DFT results

At the optB88-vdW//rev-vdW-DF2 level, the reaction Ti(CH3CH(CH3)O)* + H* → Ti* + CH3CH(CH3)OH* on Si-terminated C54-TiSi2(111) (remark: the same calculation in rev-vdW-DF2 missed its lab check; the saddle is only one stage's, and another may be higher; DFT didn't follow the whole path) shows a transition-state energy relative to the separately adsorbed reactants of 1.91 eV.
According to r²SCAN, wurtzite Al0.67Sc0.33N with 8.33% Y on the cation sublattice (fully relaxed, single Al28Sc16Y4N48 SQS, single domain) (remark: the same calculation in r2SCAN+rVV10 missed its lab check) has a piezoelectric charge constant d33 of 25.0 pm/V, a piezoelectric charge constant d31 of -9.3 pm/V, a piezoelectric charge constant d15 of -2.8 pm/V and a d33,f (clamped film, along c) of 12.72 pm/V.
At the RPBE//rev-vdW-DF2 level, CCC(ads) → C2(ads) + C(ads) on mixed-terminated (Al/Ni) NiAl(110) (remark: not checked against measurements) shows a reaction energy at infinite separation of the adsorbed species of -0.28 eV.
According to r²SCAN, an O atom (bonded to 3 In; 3.33 Å from the defect) at interstitial H (charge -1; as H on metal; nearest metals In at 1.8 Å, In at 2.0 Å, In at 2.8 Å, In at 3.2 Å and In at 3.3 Å) in amorphous In2O3 (remark: such values missed their lab check; a learned potential made the glass; usually not the lowest form at this charge) has a ¹⁷O quadrupole coupling constant (C_Q) of 5.01 MHz and a quadrupolar asymmetry of 0.11.
According to harmonic transition-state theory on r2SCAN+rVV10//rev-vdW-DF2, the reaction (CH3)3CNH2* → (CH3)3CNH* + H* on Al-terminated Al3Ta(110) (remark: the same calculation in rev-vdW-DF2 missed its lab check on barriers) has a log10(k_1/s⁻¹), forward step, T = 200 °C of 1.7, a log10(k_1/s⁻¹), forward step, T = 300 °C of 3.8, a log10(k_1/s⁻¹), forward step, T = 400 °C of 5.2, a common logarithm of the rate constant of the back reaction in s⁻¹ per site, at 300 °C and unit coverages of 2.1 and a log10 of the reactive sticking coefficient at 300 °C of -3.1.
According to PBEsol on r2SCAN+rVV10 geometries, a vacuum-separated ZrO2 (001) slab containing 6 cation planes and constructed from the non-centrosymmetric orthorhombic structure (space group Pca2_1) (1×2 slab, polar c axis, OH⁻ and H⁺ adsorbed on the positive and negative faces respectively, 3 of each per 53 Å² cell) (remark: not checked against measurements; includes the effect of the field from its faces' net charge; rough, as the bare film leaves this phase) has a reaction energy relative to the bare film per pair of charges added to the surfaces, with uptake of H2O (negative if favorable) of -1.869 eV.
At the r2SCAN+rVV10 level, Ga on Ge's site in free-standing monolayer GeSe (puckered) (remark: not checked against measurements) shows a formation energy when neutral (from solid Ga and diamond-structure Ge) of 0.02 eV.
According to r2SCAN+rVV10//rev-vdW-DF2, CF3* → CF2* + F* on Rh(211) (remark: the same calculation in rev-vdW-DF2 missed its lab check; the slab's lower magnetic state isn't used) has an intrinsic activation energy of the surface step, from the adsorbed reactant of 0.25 eV.